compound & case & theory & remark & result \\
\hline
non-crystalline Ga-Zn oxide of metal composition Ga:Zn = 1:2 & Ga atom (bonded to 5 O at 1.88 to 2.01 Å), quenched sample no. 3, free of defects & r²SCAN & such values missed their lab check; a learned potential made the glass & quadrupole coupling C_Q of ⁷¹Ga 5.4 MHz; field-gradient asymmetry η 0.62 \\
amorphous phase of In-Ga-Zn-O with 2:1:3 cation stoichiometry & Ga atom (neighbours O at 1.86, 1.89, 1.89 and 1.93 Å; H at 1.82 Å; nearest metal Zn at 2.87 Å; 1.82 Å from the defect) at an O vacancy with two H 3.6 and 3.9 Å away (charge +2; as one H on metal and a hydroxyl; the missing O was bonded to 1 In and 3 Zn; the metals nearest to the vacant site are Zn at 1.7 Å, Zn at 2.2 Å, Zn at 2.2 Å, In at 2.5 Å and Zn at 3.0 Å) & LAK on r2SCAN geometries & such values missed their lab check; a learned potential made the glass & quadrupole coupling C_Q of ⁷¹Ga -9.6 MHz; field-gradient asymmetry η 0.44 \\
amorphous phase of In-Ga-Zn-O with 1:3:2 cation stoichiometry & Ga atom (neighbours O at 1.83, 1.85, 1.86 and 1.87 Å; nearest metal Ga at 2.81 Å; 2.18 Å from the defect) at an O vacancy (charge +2; the missing O was bonded to 2 Ga and 1 Zn; nearest metals Ga at 2.0 Å, Zn at 2.2 Å, Ga at 2.2 Å, Ga at 2.9 Å and Ga at 2.9 Å) & LAK on r2SCAN geometries & such values missed their lab check; a learned potential made the glass & quadrupole coupling C_Q of ⁷¹Ga 19.2 MHz; field-gradient asymmetry η 0.25 \\
non-crystalline Ga-Zn oxide of metal composition Ga:Zn = 5:1 & Ga atom (bonded to 4 O; 2.33 Å from the defect) at interstitial H (charge +1; as a hydroxyl; nearest metals Ga at 2.3 Å, Zn at 2.3 Å, Ga at 2.7 Å, Ga at 3.0 Å and Ga at 3.6 Å) & r²SCAN & such values missed their lab check; a learned potential made the glass & quadrupole coupling C_Q of ⁷¹Ga 11.7 MHz; field-gradient asymmetry η 0.75 \\
non-crystalline In-Ga oxide of metal composition In:Ga = 1:2 & Ga atom (bonded to 4 O; 3.34 Å from the defect) at an O vacancy with two H 3.5 and 4.1 Å away (charge 0; as two H on metals; the missing O was bonded to 1 In and 2 Ga; the metals nearest to the vacant site are Ga at 2.0 Å, In at 2.0 Å, Ga at 2.3 Å, In at 3.0 Å and In at 3.5 Å) & HSE06 on r2SCAN geometries & such values missed their lab check; a learned potential made the glass & quadrupole coupling C_Q of ⁷¹Ga -13.8 MHz \\
amorphous In-Ga-Zn oxide (In:Ga:Zn = 1:4:1) & Ga atom (bonded to 4 O; 3.39 Å from the defect) at an O vacancy (charge +2; the missing O was bonded to 1 In and 2 Ga; nearest metals Ga at 2.6 Å, In at 2.6 Å, Ga at 2.8 Å, Ga at 3.0 Å and Ga at 3.2 Å) & HSE06 on r2SCAN geometries & such values missed their lab check; a learned potential made the glass & quadrupole coupling C_Q of ⁷¹Ga 16.4 MHz \\
amorphous phase of In-Ga-Zn-O with 1:3:6 cation stoichiometry & Ga atom (with a share of the trapped electrons; neighbours O at 1.84, 1.87 and 1.90 Å; nearest metal In at 2.63 Å; 1.93 Å from the defect) at an O vacancy (charge 0; the missing O was bonded to 1 In, 1 Ga and 2 Zn; nearest metals In at 1.6 Å, Ga at 1.9 Å, Zn at 2.1 Å, Zn at 2.1 Å and Zn at 3.5 Å) & LAK on r2SCAN geometries & such values missed their lab check; a learned potential made the glass & quadrupole coupling C_Q of ⁷¹Ga 14.6 MHz; field-gradient asymmetry η 0.76 \\
non-crystalline Ga-Zn oxide of metal composition Ga:Zn = 2:1 & Ga atom (bonded to 4 O; 3.18 Å from the defect) at interstitial H (charge -1; as a hydroxyl; nearest metals Ga at 2.4 Å, Zn at 2.5 Å, Zn at 2.7 Å, Ga at 3.2 Å and Ga at 3.2 Å) & LAK on r2SCAN geometries & such values missed their lab check; a learned potential made the glass; metals trap two of the electrons & quadrupole coupling C_Q of ⁷¹Ga -15.4 MHz \\
amorphous Ga2O3 & Ga atom (bonded to 4 O at 1.84 to 1.92 Å), defect-free, quenched sample 7 & HSE06 on r2SCAN geometries & such values missed their lab check; a learned potential made the glass & quadrupole coupling C_Q of ⁷¹Ga -21.0 MHz \\
amorphous phase of In-Ga-Zn-O with 2:3:1 cation stoichiometry & Ga atom (bonded to 4 O; 1.98 Å from the defect) at an O vacancy (charge +2; the missing O was bonded to 2 Ga and 1 Zn; nearest metals Ga at 2.0 Å, Zn at 2.1 Å, Zn at 2.7 Å, Ga at 3.2 Å and Ga at 3.2 Å) & HSE06 on r2SCAN geometries & such values missed their lab check; a learned potential made the glass; includes a lasting rearrangement of the glass; the sign means little, as η is near 1 & quadrupole coupling C_Q of ⁷¹Ga -18.4 MHz \\
non-crystalline In-Ga oxide of metal composition In:Ga = 1:5 & Ga atom (bonded to 4 O at 1.81 to 1.88 Å) (the higher in coupling of 2 such), quenched sample no. 8, free of defects & HSE06 on r2SCAN geometries & such values missed their lab check; a learned potential made the glass & quadrupole coupling C_Q of ⁷¹Ga 17.8 MHz \\
amorphous phase of In-Ga-Zn-O with 1:1:2 cation stoichiometry & Ga atom (bonded to 4 O at 1.81 to 1.86 Å), quenched sample no. 8, free of defects & r²SCAN & such values missed their lab check; a learned potential made the glass & quadrupole coupling C_Q of ⁷¹Ga 9.6 MHz; field-gradient asymmetry η 0.59 \\
amorphous phase of In-Ga-Zn-O with 1:1:4 cation stoichiometry & Ga atom (bonded to 4 O; 3.32 Å from the defect) at an O vacancy with one H 2.1 Å away (charge -1; as H on metal; the missing O was bonded to 1 Ga and 2 Zn; the metals nearest to the vacant site are Ga at 1.5 Å, Zn at 1.6 Å, Zn at 1.9 Å, Ga at 3.3 Å and Zn at 3.4 Å) & r²SCAN & such values missed their lab check; a learned potential made the glass; it may ionize in a larger cell; metals trap two of the electrons, and in HSE06 such forms are almost never as stable as charge +1 & quadrupole coupling C_Q of ⁷¹Ga -9.5 MHz; field-gradient asymmetry η 0.60 \\
amorphous In-Ga oxide (In:Ga = 1:1) & Ga atom (bonded to 4 O; 2.67 Å from the defect) at interstitial H (charge +1; as a hydroxyl; nearest metals Ga at 2.3 Å, Ga at 2.4 Å, Ga at 2.7 Å, Ga at 2.8 Å and In at 2.9 Å) & HSE06 on r2SCAN geometries & such values missed their lab check; a learned potential made the glass & quadrupole coupling C_Q of ⁷¹Ga -23.0 MHz \\
non-crystalline In-Ga oxide of metal composition In:Ga = 2:1 & Ga atom (bonded to 4 O; 3.88 Å from the defect) at interstitial H (charge -1; as H on metal; nearest metals Ga at 1.6 Å, In at 2.3 Å, In at 2.9 Å, In at 3.5 Å and In at 3.6 Å) & LAK on r2SCAN geometries & such values missed their lab check; a learned potential made the glass; usually not the lowest form at this charge; includes a lasting rearrangement of the glass; the sign means little, as η is near 1 & quadrupole coupling C_Q of ⁷¹Ga -33.2 MHz \\
InGaZnO$_4$ quenched into the amorphous state at 3 K ps⁻¹ & Ga atom (bonded to 4 O; 3.09 Å from the defect) at an O vacancy holding one H (charge -1; as H on metal; the missing O was bonded to 2 In and 1 Zn; nearest metals In at 1.8 Å, In at 1.9 Å, Zn at 2.2 Å, Ga at 3.3 Å and Zn at 3.5 Å) & HSE06 on r2SCAN geometries & such values missed their lab check; a learned potential made the glass; it may ionize in a larger cell; metals trap two of the electrons, and in HSE06 such forms are almost never as stable as charge +1 & quadrupole coupling C_Q of ⁷¹Ga 16.4 MHz \\
non-crystalline Ga-Zn oxide of metal composition Ga:Zn = 1:1 & Ga atom (bonded to 4 O; 3.19 Å from the defect) at interstitial H (charge -1; as H on metal; nearest metals Zn at 1.7 Å, Ga at 1.8 Å, Zn at 3.1 Å, Zn at 3.2 Å and Ga at 3.2 Å) & r²SCAN & such values missed their lab check; a learned potential made the glass; usually not the lowest form at this charge & quadrupole coupling C_Q of ⁷¹Ga 17.2 MHz; field-gradient asymmetry η 0.42 \\
amorphous phase of In-Ga-Zn-O with 1:2:1 cation stoichiometry & Ga atom (bonded to 4 O; 3.17 Å from the defect) at an O vacancy with two H 2.2 and 4.7 Å away (charge +2; as one H on metal and a hydroxyl; the missing O was bonded to 2 In, 1 Ga and 1 Zn; the metals nearest to the vacant site are Zn at 2.0 Å, Ga at 2.1 Å, In at 2.5 Å, In at 2.9 Å and Ga at 3.2 Å) & HSE06 on r2SCAN geometries & such values missed their lab check; a learned potential made the glass & quadrupole coupling C_Q of ⁷¹Ga -22.2 MHz \\
amorphous phase of In-Ga-Zn-O with 3:2:1 cation stoichiometry & Ga atom (bonded to 4 O; 3.31 Å from the defect) at an O vacancy holding one H (charge -1; as H on metal; the missing O was bonded to 2 In, 1 Ga and 1 Zn; nearest metals Ga at 1.9 Å, Zn at 2.1 Å, In at 2.2 Å, In at 2.4 Å and In at 3.6 Å) & HSE06 on r2SCAN geometries & such values missed their lab check; a learned potential made the glass; it may ionize in a larger cell; metals trap two of the electrons, and in HSE06 such forms are almost never as stable as charge +1 & quadrupole coupling C_Q of ⁷¹Ga 16.8 MHz \\